According to ωB97M-V/SMD//B3LYP-D4 with no outer waters, the uncharged aqueous species [Ni(C5H7O2)(OH)(H2O)3] (octahedral, triplet, ligand bound by 2 carbonyl O; ligand, in any protonation state: acetylacetonate) has a Wiberg bond order from Ni to the ligand's carbonyl O of 0.20, a Wiberg index W_Ni–OH of 0.24, a lowest Ni–O(H2O) WBI of 0.12 and a highest WBI among the Ni–H2O bonds of 0.14.